Computed values

compound  case  functional  remark  result
(Ta, N)-codoped TiO2 in the α-PbO2 structure (2 Ta_Ti + 2 N_O in 8 f.u.)  lowest-energy config. found, stress = 0, SG P-1  HSE06 on r2SCAN+rVV10 geometries  not checked against measurements; the α-PbO2-type cell's phonons weren't tested  computed band gap 3.30 eV
Si2N2O with an amorphous structure  one H2O molecule  r2SCAN on r2SCAN+rVV10 geometries  not checked against measurements; a learned potential made the glass; for the intact gas, which may also react with the glass  solution energy at the lowest site (from the free gas, negative if bound, median over 5 cells) -0.43 eV
(111) intrinsic stacking fault in a random fcc Ag0.917Cu0.083 alloy  no segregation  r2SCAN meta-GGA  this method missed its lab check  fault energy 18.0 mJ/m²
free-standing HfO2 slab (parent phase: non-polar orthorhombic Pbcn, orientation: (100), cation layers: 8)  Miller indices referred to a 4.9 × 5.7 × 5.2 Å cell, clean surface  r2SCAN+rVV10  not checked against measurements  mean bond length of O bound to 2 cations (at the surface) 1.96 Å; mean Bader charge of O bound to 2 cations (at the surface) -1.22 e; mean bond length of O bound to 3 cations (at the surface) 2.07 Å; mean Bader charge of O bound to 3 cations (at the surface) -1.30 e
rock-salt magnesium oxide  (F_O–V_O) defect complex, net charge +1 e  r2SCAN meta-GGA  leaves out electrons in basins with no nucleus  Bader charge of Mg (mean over 2 atoms 1.6 Å from the defect's centre) 1.62 e; Bader charge of O (mean over 2 atoms 2.6 Å from the defect's centre) -1.68 e; Bader charge of Mg (mean over 4 atoms 2.6 Å from the defect's centre) 1.65 e; Bader charge of Mg (mean over 4 atoms 3.4 Å from the defect's centre) 1.65 e; Bader charge of O (mean over 4 atoms 3.9 Å from the defect's centre) -1.66 e; Bader charge of O (one atom 4.4 Å from the defect's centre) -1.66 e
Ti(N(CH3)2)Cl2 adsorbed on Si-terminated C54-TiSi2(111)  -  rev-vdW-DF2  -  shortest bond from adsorbate Ti to surface Ti 2.71 Å; shortest bond from adsorbate Ti to surface Si 2.83 Å; shortest bond from adsorbate N to surface Si 1.91 Å; Ti-N bond length within the adsorbate 2.10 Å; C-N bond length within the adsorbate 1.49 Å; Ti-Cl bond length within the adsorbate 2.23 Å
a-SiO2 with a surface OH coverage of 4.1 per nm²  (cyclopentadienyl)trimethoxohafnium adsorbed on a full inhibitor layer of (dimethylamino)trimethylsilane (bound by SiMe3(NMe2) + H* → SiC3H9* + C2H7N; 2.8 per nm²), lateral cell area: 1.45 nm²  transition-state theory on r2SCAN+rVV10  not checked against measurements; one patch of a glass that a learned potential made; the slab has a lower form; with estimated vibrations  Arrhenius activation energy of molecular desorption (250 °C) 0.63 eV; log10 of the prefactor of molecular desorption in s⁻¹ (250 °C) 18.3; log10 of the rate constant of molecular desorption in s⁻¹ (150 °C) 10.8; log10 of the rate constant of molecular desorption in s⁻¹ (250 °C) 12.3
borophosphosilicate glass (BPSG) with 3 B and 2 P atoms per 14 Si atoms (Si28B6P4O75 cell)  reaction P-O + NH3 → P-NH2 + H-O of one molecule with one P-O bond, at the saddle point for cleavage of one representative 1.56 Å bond between the attacked P, bound to 4 O, and the leaving O, bridging 1 P and 1 Si at 151°  r2SCAN+rVV10  the glass is a bond-switching model; the highest of 2 saddles; the H passes by way of another atom; a higher saddle may lie on the way  imaginary wavenumber with the rest of the glass held still 1278 cm-1; distance from the attacked P to the leaving O 1.59 Å; distance from the attacked P to the molecule's N 1.92 Å; distance from the molecule's N to the transferred H 1.32 Å; distance from the leaving O to the transferred H 3.01 Å